[PET-OMat-S (machine-learned potential)] Ti3Mo2C2N3 in R3m, at 16 GPa: mean atomic volume = 10 Å3/atom
[SevenNet-l3i5 (machine-learned potential)] Pb2La in Cmmm (remark: doubtful: it relaxed to a cell whose proportions differ from the given one's by over 8%): mean atomic volume = 32 Å3/atom
[PBEsol] Y4Po3Te in Pm-3m: mean atomic volume = 30 Å3/atom
[PET-OMat-S (machine-learned potential)] Ag5Ti2 in I4/mmm, uniaxial [100] strain of +1.5%: mean atomic volume = 18 Å3/atom